First-principles data

Compound & Case & Functional & Remark & O 1s XPS binding energy shift (initial-state approximation) referenced to the mean of all O sites in the defect-free film [eV] & O 1s binding energy shift without final-state effects, relative to the same atom in the absence of the defect [eV] \\
\hline
low-density a-InGaZnO$_4$ (ρ = 4.75 g/cm³) & O atom (bonded to 2 Ga and 1 Zn; 2.91 Å from the defect) at an O vacancy (charge 0; the missing O was bonded to 1 In, 1 Ga and 1 Zn; nearest metals In at 1.7 Å, Ga at 1.7 Å, Zn at 2.4 Å, Ga at 3.0 Å and Zn at 3.7 Å) & r2SCAN & not checked against measurements; a learned potential made the glass; with the core hole its sign may differ & 0.44 & -0.03 \\